Simulation summary

Compound	System	Theory	Remark	Result
reaction Rh(CH3C(O)CHC(CH2)O)(acac)2* → Rh(acac)2* + CH3C(O)CHC(CH2)O* on Rh(111) precovered with 23.5 B per nm²	1.57 nm² cell, acac: acetylacetonate	rev-vdW-DF2	this method puts whole depositions too far uphill; the surface itself rearranges; the layer rearranges into a lower form than its reference; the layer rearranges into a higher form than its reference, and a lower one may exist; the layer has a lower arrangement that the search missed; the search may have missed a lower arrangement of the layer	reaction energy (each species adsorbed separately) -3.13 eV
SiO2 on Si(001)	added Br atom (bonded to 1 Si at 2.20 Å; 2.7 Å into the amorphous SiO2 from the interface) at a Si dangling bond (backed by three O) with added Br (charge 0; 2.9 Å into the amorphous SiO2 from the interface) in a stack	hybrid DFT (HSE06)	one small model of the interface	intrinsic-atomic-orbital (IAO) charge of Br (ground state) -0.21 e
CoCl2 adsorbed on Si-terminated CoSi2(111) precovered with 16.1 Si per nm²	1.12 nm² cell	optB88-vdW//rev-vdW-DF2	the same calculation in rev-vdW-DF2 missed its lab check on clean surfaces; it may split as it lands	adsorption energy (negative if bound) -3.29 eV; change in adsorption energy from the clean surface (positive if weaker) 0.08 eV
B4 ZnO	nearest-neighbor Li(Zn)–Na(Zn) pair, energetically preferred configuration in each charge state	hybrid DFT (HSE06)	not checked against measurements	relaxation volume (charge -1, Fermi level at the valence band top) 3.5 Å³; relaxation volume (charge -1, Fermi level at the conduction band bottom) 0.9 Å³; slope of the formation energy with tensile biaxial strain in the (001) plane (charge -1, Fermi level at the valence band top) -23 meV/%; slope of the formation energy with tensile strain under uniaxial stress along [100] (charge -1, Fermi level at the valence band top, minimum over orientations) -13 meV/%; slope of the formation energy with tensile strain under uniaxial stress along [100] (charge -1, Fermi level at the valence band top, maximum over orientations) 4 meV/%